With r2SCAN, we obtain for Sc4VRu5 (P4/mmm) an a-axis length of 3.132 Å and a cell length c of 15.95 Å.